Simulation summary

Q: What does HSE06+BSE give for rhombohedral KCsO8Cl2 (R-3m)?
A: The E_b^exc of the direct-exciton ground state is 2.556 eV and the n_BSE(589 nm) is 1.563.

Task: estimate the HSE06+BSE result for a nanosheet of monoclinic AsP3 (Cm) (number of layers: 1).
Answer: E_b^exc of the direct-exciton ground state 0.728 eV and lowest optically allowed excitonic transition energy 1.929 eV

Task: estimate the HSE06+BSE result for orthorhombic TaLaO4 (remark: doubtful).
Answer: E_b^exc of the direct-exciton ground state 0.431 eV and n_BSE(589 nm) 2.243

Task: estimate the HSE06+BSE result for the (001) surface of Ca2CdO3 (Immm) (5.0 Å film).
Answer: E_b^exc of the direct-exciton ground state 1.160 eV

Q: What does HSE06+BSE give for a (100)-oriented monoclinic ZnSeF surface (C2) (slab thickness = 6.8 Å)?
A: The E_b^exc of the direct-exciton ground state is 1.816 eV and the lowest optically allowed excitonic transition energy is 2.112 eV.

Q: What does G0W0+BSE give for K2HfH6 (P-62m)?
A: The E_b^exc of the direct-exciton ground state is 1.120 eV, the lowest optically allowed excitonic transition energy is 5.513 eV and the n_BSE(589 nm) is 1.981.

In the lab, LiH3O2 (C2/m) shows a refractive index of 1.46 (monoclinic, at 589 nm, least principal value, 298 K).
Q: What does HSE06+BSE give for monoclinic LiH3O2 (C2/m)?
A: The E_b^exc of the direct-exciton ground state is 1.385 eV, the lowest optically allowed excitonic transition energy is 5.679 eV and the n_BSE(589 nm) is 1.619.

Task: estimate the HSE06+BSE result for Mg4SiGeO8 (P3m1).
Answer: E_b^exc of the direct-exciton ground state 0.790 eV and n_BSE(589 nm) 1.769

Q: What does HSE06+BSE give for monoclinic Nb2SrO6 (C2/m)?
A: The E_b^exc of the direct-exciton ground state is 1.006 eV, the lowest optically allowed excitonic transition energy is 4.342 eV and the n_BSE(589 nm) is 2.101.

Task: estimate the HSE06+BSE result for a (100)-oriented orthorhombic AlBP2 surface (Pmn21) (slab thickness = 5.2 Å).
Answer: E_b^exc of the direct-exciton ground state 0.678 eV

Q: What does HSE06+BSE give for trigonal Li2TeF6 (P312)?
A: The E_b^exc of the direct-exciton ground state is 1.370 eV, the lowest optically allowed excitonic transition energy is 3.398 eV and the n_BSE(589 nm) is 1.821.

Q: What does HSE06+BSE give for a (100)-oriented orthorhombic BiCaLi surface (Pnma) (slab thickness = 3.8 Å)?
A: The E_b^exc of the direct-exciton ground state is 0.734 eV and the lowest optically allowed excitonic transition energy is 0.675 eV.

Q: What does HSE06+BSE give for a nanosheet of monoclinic SnPdS4 (P2/m) (number of layers: 1)?
A: The E_b^exc of the direct-exciton ground state is 0.664 eV and the lowest optically allowed excitonic transition energy is 1.415 eV.

Task: estimate the HSE06+BSE result for a nanosheet of orthorhombic Pd2S3 (Pmmn) (number of layers: 1).
Answer: E_b^exc of the direct-exciton ground state 0.697 eV

Q: What does HSE06+BSE give for trigonal MgCaS2O8 (P-3m1)?
A: The E_b^exc of the direct-exciton ground state is 1.288 eV, the lowest optically allowed excitonic transition energy is 6.736 eV and the n_BSE(589 nm) is 1.638.

Task: estimate the G0W0+BSE result for orthorhombic ZrHfBa2F12 (C222).
Answer: E_b^exc of the direct-exciton ground state 2.468 eV, lowest optically allowed excitonic transition energy 8.594 eV and n_BSE(589 nm) 1.558